DFT-r2SCAN run on ErHPo (space group P-6m2) finished: ΔEf = -1.07 eV/atom
DFT-r2SCAN run on SnTlCaNa (space group F-43m) finished: ΔEf = -0.43 eV/atom
r2SCAN+rVV10 run on Bi2Pd4Ba3Sb2 (space group P-3m1) finished: ΔEf = -0.78 eV/atom
r2SCAN+rVV10 run on TaTeS (space group P21/m) finished: ΔEf = -0.77 eV/atom
DFT-r2SCAN run on CuNi2FeN (space group P4/mmm) finished: ΔEf = -0.04 eV/atom
r2SCAN+rVV10 run on UNCl (space group C2/m) finished: ΔEf = -2.03 eV/atom
r2SCAN+rVV10 run on Y2Rb2TeS3 (space group P3m1) finished: ΔEf = -2.02 eV/atom
DFT-r2SCAN run on Sc2HfPt3 (space group Immm) finished: ΔEf = -1.28 eV/atom
DFT-r2SCAN run on Y5AsP4 (space group Immm) finished: ΔEf = -1.86 eV/atom
r2SCAN+rVV10 run on C21H18O7 (space group P1) finished: ΔEf = -0.26 eV/atom
DFT-r2SCAN run on PtIrHfMg (space group F-43m) finished: ΔEf = -0.94 eV/atom
r2SCAN+rVV10 run on C8H5CuN2O2 (space group P21/c) finished: ΔEf = -0.18 eV/atom